| Compound | Space group | Functional | Remark | Energy of mixing from Pt and Ru in the Fm-3m structure [meV/atom] |
|---|---|---|---|---|
| PtRu$_3$ | Pm$\bar{3}$m | WC | doubtful: it includes the strain energy of another functional's geometry | -31.61 |